DFT results

* O interstitial near the amorphous HfO2/amorphous InGaZn4O7 interface, 3.3 Å into the amorphous InGaZn4O7 from interface 1, bonded to 1 O + 2 Zn at charge 0, bonded to 1 Hf + 3 Zn at charge -2: hybrid DFT (HSE06) (remark: one site in one model; includes a wider rearrangement of the stack; the defect moves or rebonds away from this site; not converged with the cell's size; its depth differs with its charge; this method missed its lab check) 0/-2 CTL referenced to the VBM of amorphous InGaZn4O7 1.47 eV, separation between the amorphous InGaZn4O7 conduction-band edge and the 0/-2 trap level, E_C − E_t 1.00 eV, 0/-2 CTL referenced to the VBM of amorphous HfO2 1.17 eV, separation between the amorphous HfO2 conduction-band edge and the 0/-2 trap level, E_C − E_t 4.39 eV
* O vacancy with added N near the amorphous Al2O3/amorphous InGaZn4O7 interface, distance from interface 1 into the amorphous InGaZn4O7: 6.4 Å: hybrid DFT (HSE06) (remark: one site in one model; a metastable level; the glass itself may hold the carrier; includes a wider rearrangement of the stack; this method missed its lab check) +1/0 CTL referenced to the VBM of amorphous InGaZn4O7 2.04 eV